Computed values

crystal & symmetry & functional & remark & alloy formation enthalpy from the P21/m parent compounds CaLaAlS$_{4}$ and CaLaGaS$_{4}$ [meV/atom] \\
\hline
Ca$_{2}$La$_{2}$AlGaS$_{8}$ & Pm & SevenNet-l3i5 (machine-learned potential) & doubtful: the cell and its end members may not have kept one structure & 0.095 \\